Calculated properties

Ba3Si6O12N2 in P-3, No. 147 / r2SCAN with spin-orbit coupling, ΔSCF scaled to measurement / Pb²⁺ ¹S₀ → ³P₁ (A band) absorption energy 4.30 eV